- α-cristobalite SiO2(101) surface with 4.9 single silanol groups per nm², C atom (in C9H23HfN2O; bonded to 3 H and C; one of 4 alike) of the adsorbed product of the step O-Hf(NEtMe)3* + iPrOH → O-Hf(NEtMe)2(OiPr)* + HNEtMe (earlier: Hf(NEtMe)4 binds at O-H and loses NEtMe as HNEtMe), coverage 0.61 per nm²: PBEsol ΔSCF on r²SCAN+rVV10 geometries (remark: its lab check passed, but had no case like this; the product may have lower forms) C 1s binding energy (referenced to the vacuum level of the adsorbate-free surface, calibrated to one measured line) 289.87 eV
- Si(100)-(2×1), with one H on each dimer atom, C atom (in C2H6In; bonded to 3 H and In; one of 2 alike) of the adsorbed product of the step Si-H* + InMe3 → Si-InMe2* + CH4, coverage 0.85 per nm²: HSE06 ΔSCF on r²SCAN+rVV10 geometries (remark: its lab check passed, but had no case like this; the product may have lower forms) C 1s binding energy (referenced to the vacuum level of the adsorbate-free surface, calibrated to one measured line) 288.45 eV
- uncovered (111) face of iridium, C atom (bonded to 3 H and O) of intact adsorbed MeOH, coverage 0.98 per nm²: r²SCAN ΔSCF on r²SCAN+rVV10 geometries C 1s XPS peak position on a Fermi-referenced binding-energy scale calibrated with one measured line 286.00 eV
- gaseous pentacarbonyliron (Fe(CO)5), C atom (bonded to O and Fe; the lower in binding energy of 2 such; one of 3 alike), isolated molecule: HSE06 ΔSCF on r²SCAN+rVV10 geometries vacuum-referenced C 1s core-level binding energy calibrated against one experimental peak 294.06 eV, C 1s XPS peak shift in binding energy, referenced to C with 4 bonded H neighbours in CH4 vapour 3.22 eV